First-principles data

| formula | space group | system | theory | calculated VBM–CBM gap [eV] |
|---|---|---|---|---|
| SrZrO3 | P4mm | at 5 GPa | GW (G0W0@LDA) | 5.39 |